DFT results

When Hf3GeO8 in I-42m is calculated with r²SCAN, the separation between the self-trapped electron level and the bottom of the conduction band is 2.46 eV, the electron self-trapping energy is 0.90 eV and the depth of the self-trapped electron level on Hf is 0.00 eV.